Calculated properties

formula; space group; system; lab value; functional; result
Mg2Fe10As3P; C2; -; -; GGA-PBEsol; "density 7.086 g/cm³; mean distance to the nearest neighbour 2.356 Å; lattice constant a 7.435 Å; lattice constant b 9.638 Å; lattice constant c 6.210 Å; β of the conventional cell 114.7 °"
GeAs2Te4; R-3m; R-3m-ordered, unlike-pair fraction 20%; GeAs2Te4 (trigonal, R-3m): density 6.26 g/cm³ (X-ray density); r²SCAN+rVV10; "density 6.208 g/cm³; mean distance to the nearest neighbour 2.840 Å; lattice constant a 4.080 Å; lattice constant c 81.59 Å"
C8H6Se2; P2_1/c; pressure: 1 GPa; -; HSE06+D3; "density 2.320 g/cm³; mean distance to the nearest neighbour 1.213 Å; shortest distance from Se to its first shell of neighbours 1.848 Å; longest distance from Se to its first shell of neighbours 1.871 Å; change in volume -8.213 %"
Be2GeSiAs4; Fmm2; -; -; HSE; "density 4.521 g/cm³; mean distance to the nearest neighbour 2.284 Å"
Ba2Pd6SiAs; R-3m; -; -; r²SCAN; "density 7.905 g/cm³; mean distance to the nearest neighbour 2.588 Å; lattice constant a 6.712 Å; lattice constant c 16.41 Å; mean distance from the Si site to its 6 nearest neighbours 2.415 Å"
Zn8SSe7; P3m1; -; -; HSE; "density 5.057 g/cm³; mean distance to the nearest neighbour 2.442 Å; lattice constant a 4.000 Å; lattice constant c 26.25 Å; mean distance from the Zn site to its 4 nearest neighbours 2.454 Å"
Au2PSe; R-3m; -; -; r²SCAN; "density 11.20 g/cm³; mean distance to the nearest neighbour 2.616 Å; lattice constant a 3.732 Å; lattice constant c 18.59 Å; mean distance from the P site to its 6 nearest neighbours 2.575 Å"
fcc copper; -; uniaxial [001] strain of +1.5%; unstrained Cu (fc cubic, Fm-3m): density 8.96 g/cm³ (293 K); r²SCAN; "density 9.167 g/cm³; mean distance to the nearest neighbour 2.517 Å; shortest distance from Cu to its first shell of neighbours 2.517 Å; longest distance from Cu to its first shell of neighbours 2.543 Å; mean transverse strain -0.589 %"
Zr5S4Se6; C2/m; -; -; r²SCAN+D3(BJ); "density 4.790 g/cm³; mean distance to the nearest neighbour 2.609 Å; lattice constant a 13.78 Å; lattice constant b 3.739 Å; lattice constant c 14.26 Å; β of the conventional cell 93.20 °"
Sr3Bi2; R-3c; -; -; r²SCAN; "density 4.878 g/cm³; mean distance to the nearest neighbour 3.324 Å; lattice constant a 8.573 Å; lattice constant c 21.85 Å; shortest distance from Bi to another atom 3.324 Å"
boron monosulfide; Fmm2; -; -; HSE06+D3; "density 2.558 g/cm³; mean distance to the nearest neighbour 1.826 Å; lattice constant a 3.014 Å; lattice constant b 14.16 Å; lattice constant c 5.217 Å; mean distance from the S site to its 3 nearest neighbours 1.930 Å"
BaAsTe2F; C2/m; -; -; r²SCAN+D3(BJ); "density 5.535 g/cm³; mean distance to the nearest neighbour 2.614 Å; lattice constant a 6.237 Å; lattice constant b 6.006 Å; lattice constant c 15.61 Å; β of the conventional cell 93.47 °"
Hg4P6N12O; I-43m; -; -; r²SCAN; "density 6.535 g/cm³; mean distance to the nearest neighbour 1.755 Å; lattice constant a 8.415 Å; mean distance from the Hg site to its 4 nearest neighbours 2.283 Å"
Ge4SO7; R3; -; -; GGA-PBEsol; "density 6.038 g/cm³; mean distance to the nearest neighbour 1.940 Å; lattice constant a 7.288 Å; lattice constant c 7.795 Å; mean distance from the Ge site to its 7 nearest neighbours 2.140 Å"
CsYCl2Br2; R3m; -; -; r²SCAN; "density 3.635 g/cm³; mean distance to the nearest neighbour 2.907 Å; lattice constant a 5.123 Å; lattice constant c 27.28 Å; mean distance from the Cs site to its 8 nearest neighbours 3.620 Å"
Hf3O; R32; -; -; GGA-PBEsol; "density 13.76 g/cm³; lattice constant a 5.510 Å"
NbMoSi3C5; R3m; -; -; GGA-PBEsol; "density 4.799 g/cm³; mean distance to the nearest neighbour 1.924 Å; lattice constant a 3.128 Å; lattice constant c 40.80 Å; mean distance from the Nb site to its 4 nearest neighbours 2.072 Å"
TiMo2S2Se4; P3m1; -; -; r²SCAN+D3(BJ); "density 5.575 g/cm³; mean distance to the nearest neighbour 2.494 Å; lattice constant a 3.311 Å; lattice constant c 19.44 Å; mean distance from the Mo site to its 6 nearest neighbours 2.527 Å"
MgMnAu4Zn2; P4/mmm; -; -; r²SCAN; "density 12.75 g/cm³; mean distance to the nearest neighbour 2.759 Å; lattice constant a 4.501 Å; lattice constant c 6.418 Å; mean distance from the Mg site to its 8 nearest neighbours 2.773 Å"
Os2Au5Si; Pbam; -; -; r²SCAN; "density 17.90 g/cm³; mean distance to the nearest neighbour 2.605 Å; lattice constant a 5.651 Å; lattice constant b 11.29 Å; lattice constant c 4.053 Å; mean distance from the Os site to its 12 nearest neighbours 2.847 Å"
FeMn2TiO6; R3; -; -; GGA-PBEsol; "density 5.216 g/cm³; mean distance to the nearest neighbour 1.908 Å; lattice constant a 4.962 Å; lattice constant c 13.87 Å; mean distance from the Fe site to its 6 nearest neighbours 2.061 Å"
Ir4Zn3In3; P2/m; -; -; r²SCAN; "density 12.34 g/cm³; mean distance to the nearest neighbour 2.611 Å; lattice constant a 5.319 Å; lattice constant b 4.340 Å; lattice constant c 7.635 Å; β of the conventional cell 91.78 °"
Sc2RePt3Si4; P-4m2; -; -; GGA-PBEsol; "density 10.01 g/cm³; mean distance to the nearest neighbour 2.512 Å; lattice constant a 4.066 Å; lattice constant c 9.772 Å; mean distance from the Sc site to its 16 nearest neighbours 3.141 Å"
Ag3GeF7; R3m; -; -; r²SCAN; "density 6.131 g/cm³; mean distance to the nearest neighbour 2.045 Å; lattice constant a 7.110 Å; lattice constant c 9.822 Å; mean distance from the Ge site to its 7 nearest neighbours 1.904 Å"